TeBr4 (C2/c): calculated and measured properties

Density. Calculations give 4.45 g/cm³ with r2SCAN+rVV10. Experiment gives 4.3 g/cm³ (given as specific gravity) and 4.31 g/cm³ (monoclinic, 288 K).

Cohesive energy. Calculations give 2.08 eV/atom with r2SCAN+rVV10. In the lab it is 1.76 eV per atom (heats of formation).

Formation energy. Calculations give -0.398 eV/atom with r2SCAN+rVV10. In the lab it is -45.5 kcal/mol, or -0.395 eV/atom (formation enthalpy, 298 K), -190.4 kJ/mol, or -0.3947 eV/atom (formation enthalpy, 298.15 K) and -184.48 kJ/mol, or -0.3824 eV/atom (formation enthalpy, 298.15 K, heat of solution).